Simulation summary

1. monolayer of SiSe isostructural with SnS, zero polar displacement, variable-cell relaxed: r2SCAN meta-GGA (remark: not checked against measurements; the gap closes away from the polar form, so it's sensitive to the k-mesh; the gap closes, so it's sensitive to the k-mesh) energy relative to the polar form 313.03 meV per 4-atom cell
2. monolayer of GeSe isostructural with SnS, at +2% strain along the zigzag axis with the other axis held, in a form that is relaxed from a start with the two planes slid opposite ways, and the metals close together between the chalcogens, on the polar form's lattice: r²SCAN+rVV10 (remark: not checked against measurements) energy relative to the polar form -62.20 meV per 4-atom cell
3. ML SnS (SnS structure), at +2% strain along the armchair axis with the other axis held, in a form that is relaxed from a start with the two planes slid opposite ways, and the metals close together between the chalcogens, on the polar form's lattice: r2SCAN meta-GGA (remark: not checked against measurements) energy relative to the polar form 276.16 meV per 4-atom cell
4. SnS-type Janus monolayer Ge$_{2}$STe having Ge–S atoms on the top face and Ge–Te atoms on the bottom face, second-lowest form kept from a search in a 2×2 cell, on the polar form's lattice, space group Cm: r²SCAN+rVV10 (remark: not checked against measurements; the gap closes away from the polar form, so it's sensitive to the k-mesh; only roughly relaxed, and may have returned to the polar or another known form) energy relative to the polar form 86.00 meV per 4-atom cell